First-principles data

| crystal | space group | case | theory | remark | result | experimental value |
|---|---|---|---|---|---|---|
| In2GaS4 | P3m1 | neutral vacancy on the In sublattice (V_In) (4-fold site), 28 atoms per supercell | RPBE+D3 | doubtful | DOS near EF (about ±0.4 eV) 0.117 states/eV per atom | - |
| Ta2O5 | Cmmm | (100) surface, 7.7 Å film | PBEsol | - | EA 4.01 eV | Ta2O5 (phase not stated): electron affinity = 3.3 eV |
| Pb4S2SeTe | R3m | (11-20) surface, 6.6 Å film | PBE | - | avg. NN distance rNN 2.760 Å; distance between the top and bottom atomic planes of the slab 4.731 Å; shortest interatomic distance 2.536 Å | - |
| fluorite-type Al2Cu (110) | - | slab thickness = 12.3 Å | PBEsol | doubtful | DOS near EF (about ±0.2 eV) 0.348 states/eV per atom | - |
| corundum-type In2O3 (0001) | R-3c | slab thickness = 4.9 Å | PBEsol+D3(BJ) | - | calculated bandgap 1.14 eV | bulk In2O3 (corundum (α), R-3c): optical gap = 3.7 eV |
| TiMo (010) | Cmmm | slab thickness = 11.5 Å | PBE | - | DOS near EF (about ±0.2 eV) 1.116 states/eV per atom | - |
| MnPtSb | F-43m | - | PBE | - | DOS near EF (about ±0.4 eV) 0.313 states/eV per atom; degree of spin polarisation around EF 65.80 %; highest spin magnetic moment among all atomic sites 3.866 Bohr magnetons | ordered moment = 4.02 μB (half-Heusler, for Mn, spin moment only, XMCD sum rules) |
| In4Ga2P3As3 | Cm | - | PET-OMat-S+D3(BJ) (machine-learned potential) | - | compression modulus 62 GPa | - |